DFT results

homogeneous gas-phase silylation step Rh(CH₂CHCH₂)₃ + Si₂Cl₆ → Rh(CH₂CHCH₂)₂(SiCl₃) + SiCl₃CH₂CHCH₂ by r2SCAN-D4//ωB97X-D3(BJ) (remark: not checked against measurements; part of the path wasn't followed, so the barrier may be higher) => ΔH‡ (298 K, singlet path, vs. separated reactants) 136.0 kJ/mol
the gas-phase protolysis Rh(C2H4)2Cp + CH3SH → Rh(C2H4)2(CH3S) + CpH by PBE0-D3(BJ)//ωB97X-D3(BJ) (remark: the same calculation in ωB97M-V missed its lab check on activation energies; the saddle lies below the separated products; part of the path wasn't followed, so the barrier may be higher) => ΔH‡ (298 K, singlet path, vs. separated reactants) 83.0 kJ/mol
ligand redistribution GeH(CH₃)₃(g) + Al(CH₃)₃(g) → Ge(CH₃)₄(g) + AlH(CH₃)₂(g) by ωB97M-V//ωB97X-D3(BJ) (remark: not checked against measurements) => ΔH‡ (298 K, singlet path, vs. separated reactants) 96.5 kJ/mol
gas-phase oxygen transfer WCp2 + N2O → WOCp2 + N2 by PBE0-D3(BJ)//ωB97X-D3(BJ) (remark: the same calculation in ωB97M-V missed its lab check on activation energies; strong spin-orbit coupling is left out; a far lower saddle may exist) => enthalpy of activation at 298 K (triplet pathway, from separated reactants) 58.8 kJ/mol
gas-phase formation of WH₃(O)Cl and HCl from WH₂(O)Cl₂ and H₂ by protonolysis by ωB97M-V//ωB97X-D3(BJ) (ωB97X-V for some structures) (remark: this method missed its lab check on activation energies) => ΔH‡ (298 K, singlet path, vs. separated reactants) 109.3 kJ/mol
gas-phase formation of Ti(NH₂NH)Cl₃ and CH₄ from Ti(CH₃)Cl₃ and N₂H₄ by protonolysis by PW6B95-D3(BJ)//ωB97X-D3(BJ) (remark: the same calculation in ωB97M-V missed its lab check on activation energies) => ΔH‡ (298 K, singlet path, vs. separated reactants) 19.6 kJ/mol
gas-phase addition RuO4 + SiCl(CH3)3 → RuO3(Si(CH3)3(O))Cl by PBE0-D3(BJ)//ωB97X-D3(BJ) (remark: not checked against measurements) => ΔH‡ (298 K, singlet path, vs. separated reactants) 136.0 kJ/mol
gas-phase reaction InCp + PH₃ = In(PH₂) + CpH by r2SCAN-D4//ωB97X-D3(BJ) (remark: the same calculation in ωB97M-V missed its lab check on activation energies; the saddle lies below the separated products) => ΔH‡ (298 K, singlet path, vs. separated reactants) 106.8 kJ/mol
gas-phase formation of Ga(NH₂)₃ and C₂H₆ from Ga(C₂H₅)(NH₂)₂ and NH₃ by protonolysis by ωB97M-V//ωB97X-D3(BJ) (remark: this method missed its lab check on activation energies) => ΔH‡ (298 K, singlet path, vs. separated reactants) 106.5 kJ/mol
vapor-phase SiF₂ insertion into a bond of Sn(CH₃)₄ producing Sn(SiF₂CH₃)(CH₃)₃ by PBE0-D3(BJ)//ωB97X-D3(BJ) (remark: the same calculation in ωB97M-V missed its lab check on activation energies) => ΔH‡ (298 K, singlet path, vs. separated reactants) 57.5 kJ/mol
gas-phase metathesis reaction Ti(CH₃CH(CH₃)O)4 + Si₂H₆ ⟶ TiH(CH₃CH(CH₃)O)3 + CH₃CH(CH₃)OSiH₂SiH₃ by ωB97M-V//ωB97X-D3(BJ) (remark: not checked against measurements; the saddle lies below the separated products) => ΔH‡ (298 K, singlet path, vs. separated reactants) 41.9 kJ/mol
the gas-phase protolysis BBr3 + (CH3)3CNH2 → BBr2NHC(CH3)3 + HBr by ωB97M-V//ωB97X-D3(BJ) (remark: this method missed its lab check on activation energies) => ΔH‡ (298 K, singlet path, vs. separated reactants) -18.5 kJ/mol
gas-phase formation of GeCl(NH₂)₃ and HCl from GeCl₂(NH₂)₂ and NH₃ by protonolysis by PW6B95-D3(BJ)//ωB97X-D3(BJ) (remark: the same calculation in ωB97M-V missed its lab check on activation energies; the saddle lies below the separated products) => ΔH‡ (298 K, singlet path, vs. separated reactants) 23.9 kJ/mol
NiCl₂(g) + HN(CH₃)₂(g) → Ni(N(CH₃)₂)Cl(g) + HCl(g) by r2SCAN-D4//ωB97X-D3(BJ) (remark: the same calculation in ωB97M-V missed its lab check on activation energies; the saddle lies below the separated products) => enthalpy of activation at 298 K (triplet pathway, from separated reactants) 28.8 kJ/mol
homogeneous gas reaction in which RuCl₂(CO)₂ oxidatively adds SiH₂Cl₂ to afford Ru(SiH₂Cl)Cl₃(CO)₂ by PW6B95-D3(BJ)//ωB97X-D3(BJ) (ωB97X-V for some structures) (remark: the same calculation in ωB97M-V missed its lab check on activation energies; a lower saddle may exist) => enthalpy of activation at 298 K (triplet pathway, from separated reactants) 142.9 kJ/mol
bimolecular gas-phase addition step SiH₂Cl₂ + OsO₄ → OsO₃(SiH₂ClO)Cl by ωB97M-V//ωB97X-D3(BJ) (remark: not checked against measurements) => ΔH‡ (298 K, singlet path, vs. separated reactants) 107.6 kJ/mol